Task: estimate the DFT (r2SCAN) result for the Ta-Ni-Ga compound TaNi₉Ga₂ (space group P4/mmm).
Answer: D(EF) 0.48 per eV per atom

Q: What does DFT (r2SCAN) give for the Mg-V-Ni compound MgV₂Ni₉ (space group P4/mmm)?
A: The D(EF) is 0.24 per eV per atom.

Task: estimate the DFT (r2SCAN) result for the U-Co compound U₆Co (space group I4/mcm).
Answer: D(EF) 1.64 per eV per atom

Q: What does DFT (r2SCAN) give for the La-Rh-Sn compound La₂Rh₃Sn₅ (space group Cmc2₁)?
A: The D(EF) is 0.52 per eV per atom.

Task: estimate the DFT (r2SCAN) result for the Rh-Zn compound RhZn₁₅ (space group P6̄m2).
Answer: D(EF) 0.20 per eV per atom

Task: estimate the DFT (r2SCAN) result for ZrTaC₂ (zirconium tantalum carbide) (space group R3̄m).
Answer: D(EF) 0.27 per eV per atom

Task: estimate the DFT (r2SCAN) result for the Ca-Y-Zn compound CaYZn₂ (space group Fm3̄m).
Answer: D(EF) 0.59 per eV per atom

Q: What does DFT (r2SCAN) give for uranium tetraaluminide (space group Imma)?
A: The D(EF) is 0.33 per eV per atom.

Q: What does DFT (r2SCAN) give for the Sr-Cu-Ag compound SrCu₄Ag (space group F4̄3m)?
A: The D(EF) is 0.53 per eV per atom.

Task: estimate the DFT (r2SCAN) result for U₂NpZrN₄ (uranium neptunium zirconium nitride) (space group P2/m).
Answer: D(EF) 0.57 per eV per atom

Task: estimate the DFT (r2SCAN) result for Mg₂Ni₂Ge₃ (magnesium nickel germanide) (space group C2/m).
Answer: D(EF) 0.34 per eV per atom

Q: What does DFT (r2SCAN) give for NiGaGe (nickel gallium germanide) (space group F4̄3m)?
A: The D(EF) is 0.33 per eV per atom.

Task: estimate the DFT (r2SCAN) result for CoNi2Ir3 (space group C2/m).
Answer: D(EF) 1.01 per eV per atom

Task: estimate the DFT (r2SCAN) result for the Au-Sn compound Au₄Sn (space group C2/m).
Answer: D(EF) 0.28 per eV per atom

Task: estimate the DFT (r2SCAN) result for Y4Ru2Ag (space group R-3m).
Answer: D(EF) 0.51 per eV per atom

Q: What does DFT (r2SCAN) give for the Y-Sc-Zn compound Y₂ScZn₂ (space group Immm)?
A: The D(EF) is 0.94 per eV per atom.